First-principles data

Q: What does BEEF-vdW give for the (010) facet of orthorhombic Ta₃W₂C₅ (Immm, no. 71) (8.8-Å-thick slab)?
A: The DOS within ~0.2 eV of EF is 0.403 states/eV per atom.